{"formula": "Cu", "sg": "#225", "case": "tungsten impurity atom on the (111) facet, close-packed B step (triangular riser) of the non-reconstructed (332) vicinal face, 11.7 Å terrace width, W line density 1 per 7.6 Å of step", "xc": "PBEsol", "remark": "not checked against measurements", "binding energy to the step (from its best terrace site to its best step site, positive if it gathers at steps) [eV]": 0.54, "change in the step energy per length (on moving the W from the terrace to the step) [meV/Å]": -72, "log10 of the ratio of its best step site's occupancy to its best terrace site's (dilute Boltzmann estimate at 25 °C)": 9.2, "log10 of the ratio of its best step site's occupancy to its best terrace site's (dilute Boltzmann estimate at 200 °C)": 5.8, "log10 of the ratio of its best step site's occupancy to its best terrace site's (dilute Boltzmann estimate at 400 °C)": 4.1}